DFT results

According to PBEsol, the Ba₃Au₄ (010) surface in Immm (11.7 Å film) has an average DOS within approximately ±0.2 eV of the Fermi level of 0.546 states/eV per atom. According to PBEsol, the ZnSe (010) surface in Pmmn (6.1 Å film) has an electron affinity of 3.85 eV. Measurements on ZnSe (F-43m) find an electron affinity of 4.09 eV (approximate value). At the r2SCAN level, a Zn-on-Al substitution in HfRuCoAl in F-43m (1 in 8) shows a cell parameter a of 6.112 Å, an average distance from the dopant site to its 8 nearest neighbors of 2.672 Å and a ΔV/V (per-atom volumes) of -0.060 %. At the PET-OMat-S (machine-learned potential) level, a neutral Pt vacancy (site 2 of 5) in ScHf₃Pt₁₂ in P4/mmm (32-atom cell, from the pure elements) shows a formation energy E_f of 2.29 eV. According to r2SCAN+SOC, Ca₃Hg₂As₄ in C2/m has an average DOS within approximately ±0.4 eV of the Fermi level of 0.096 states/eV per atom. At the r2SCAN level, HfTa₂Te₆ in C2/m shows a calculated bandgap of 0.00 eV. At the HSE06 level, a neutral V vacancy (site 1 of 2) in Zn2V3MnO8 in C2/m (28-atom cell) (remark: doubtful: the run may have ended in a false, metastable or unconverged electronic or spin state) shows an average DOS within approximately ±0.4 eV of the Fermi level of 0.081 states/eV per atom, a spin polarisation in the vicinity of the Fermi level of 32.54 %, a M_tot per cell of 1.476 Bohr magnetons and a highest spin moment of any atom of 2.850 Bohr magnetons. According to PBEsol, the CuP₂ (001) surface in P2₁/c (3.4 Å film) has a work function φ of 5.27 eV. At the HISS level, the Fr₂WOCl₅ (100) surface in I4mm (7.1 Å film) shows a calculated bandgap of 0.00 eV. At the r2SCAN+rVV10 level, the CaRhPtGa₂ (100) surface in P4/nmm (8.5 Å film) shows an average DOS within approximately ±0.2 eV of the Fermi level of 0.393 states/eV per atom. At the PBEsol level, the TaPt₂ (110) surface in I4/mmm (7.2 Å film) shows a surface energy per unit area of 2.02 J m-2. According to r2SCAN, Al₃Sb₂As in Cmcm has an average DOS within approximately ±0.4 eV of the Fermi level of 0.280 states/eV per atom and an E_mix (ref. AlAs and AlSb, both P63/mmc) of 15.52 meV atom⁻¹. At the vdW-DF-C09 level, the PtAgCu₅Al (11-20) surface in R3m (6.2 Å film) (remark: doubtful: it includes the strain energy of another functional's geometry) shows a surface energy per unit area of 1.91 J m-2. At the r2SCAN+D3(BJ) level, WMo₂S₅Te in Cm shows an atomic volume of 19.4 Å³ per atom. According to HSE06, CdMn₂Br₆ in C2/m (remark: doubtful: it includes the strain energy of another functional's geometry) has a formation energy from the elements of -1.26 eV per atom. At the HSE12 level, the LuFe₄Ge₂ (100) surface in P4₂/mnm (10.5 Å film) (remark: doubtful) shows a work function φ of 4.53 eV. At the HISS level, the Sc₃IrGa₅ (10-10) surface in P-62m (5.7 Å film) shows an average DOS within approximately ±0.2 eV of the Fermi level of 0.710 states/eV per atom. At the r2SCAN level, neutral interstitial Te in Mo₃ReS₆Te₂ in Pmm2 (24-atom cell) shows an average DOS within approximately ±0.4 eV of the Fermi level of 0.191 states/eV per atom. At the r2SCAN level, Nb₄CoIr₃Pb₄ in P-43m shows an elastic-constant Debye temperature TD of 268.1 K. According to HSE06, a neutral Sb vacancy (6-fold site) in a sheet of ScBiSb2Se6 (20-atom cell, from the pure elements) (remark: doubtful: it includes the strain energy of another functional's geometry) has a formation energy E_f of 2.82 eV. According to PET-OMat-S (machine-learned potential), TiTaC in P3m1 (remark: without LO-TO splitting) has a highest Γ-point phonon frequency of 614 cm^-1. According to HSE06, V₄AuAlC₂ in P-6m2 has a calculated bandgap of 0.00 eV. At the PET-OMAD-S (machine-learned potential) level, a neutral Ta vacancy in YTaGe in I4/mmm (30-atom cell, from the pure elements) shows a formation energy E_f of 2.21 eV. According to r2SCAN, Sr₄Ta₂PN₅ in P1 (middle pair) has an E(pair) − E(isolated defects) of -0.567 eV.